We ran RPBE on rescaled r²SCAN geometries on an unsupported 0.75-nm-thick nanosheet with (100) faces, made of cubic RuAl (Pm3̄m, no. 221) (5 atomic layers thick, Al-terminated top and bottom, top side covered with 5.6 ordered H adatoms per nm²) and found that its DOS(E_F) normalised by the number of atoms in the conductor is 0.362 states/(eV atom). We ran LDA on PBEsol geometries on randomly distributed substitutional H on C sites in cubic TiC (Fm3̄m, no. 225) (concentration 24% on the carbon sublattice, 12.0 per 100 sites overall) and found that its Fermi-level DOS per atom is 0.36 states/(eV atom). We ran DFT-r2SCAN on a free-standing 3 nm thick (111) film of Mo (Im-3m) (33 atomic layers) and found that its Fermi-level DOS per atom is 0.654 states/(eV atom). When site-exchange disorder in orthorhombic Cu₃Al (Pmmn, no. 59) (long-range order parameter S = 0.00, with 1 fully ordered and 0 fully disordered) is calculated with LDA on PBEsol geometries, the Fermi-level DOS per atom is 0.30 states/(eV atom) and the ΔE per atom with respect to the ideal crystal is 0.075 eV atom⁻¹. When an unsupported 3.02-nm-thick nanosheet with (0001) faces, made of hexagonal MoP (P6̄m2, no. 187) (atomic layers: 19, termination: Mo on both faces) is calculated with RPBE on rescaled r²SCAN geometries, the Fermi-level DOS per atom is 0.568 states/(eV atom). When a free-standing 0.72 nm thick (0001) film of TaN (P-6m2) (5 atomic layers, both faces Ta-terminated, with 6.7 N atoms/nm² adsorbed in an ordered layer on the top face) is calculated with PBEsol on rescaled r²SCAN geometries, the DOS(E_F) normalised by the number of atoms in the conductor is 0.476 states/(eV atom). We ran r²SCAN on PBEsol geometries on randomly placed interstitial H atoms in CoSi2 (Fm-3m) (5.8 per 100 lattice sites) and found that its Fermi-level DOS per atom is 0.26 states/(eV atom). When an unsupported 1.08-nm-thick nanosheet with (010) faces, made of orthorhombic PtSi (Pnma, no. 62) (6 monolayers) is calculated with DFT-r2SCAN, the Fermi-level DOS per atom is 0.342 states/(eV atom). We ran LDA on PBEsol geometries on vacancies created by randomly removing W atoms in hexagonal WC (P6̄m2, no. 187) (concentration 12% on the tungsten sublattice, 5.9 per 100 sites overall) (remark: some light atoms bonded to each other) and found that its Fermi-level DOS per atom is 0.29 states/(eV atom). When an unsupported 0.31-nm-thick nanosheet with (010) faces, made of orthorhombic RhSi (Pnma, no. 62) (2 monolayers) is calculated with PBEsol + non-self-consistent spin-orbit coupling on rescaled r²SCAN geometries, the Fermi-level DOS per atom is 0.619 states/(eV atom). We ran PBEsol + non-self-consistent spin-orbit coupling on rescaled r²SCAN geometries on a free-standing 1.17 nm thick (110) film of Ta (Im-3m) (5 atomic layers, with 6.5 O atoms/nm² adsorbed in an ordered layer on the top face) and found that its DOS(E_F) normalised by the number of atoms in the conductor is 1.30 states/(eV atom). When a free-standing wire, 0.91 nm across and running along [100], of cubic NiAl (Pm3̄m, no. 221) (Al₈Ni₈ per period, 16 atoms in total) is calculated with DFT-r2SCAN (remark: magnetic here, unlike the bulk, perhaps spuriously; functionals differ widely on its moments), the Fermi-level DOS per atom is 0.519 states/(eV atom).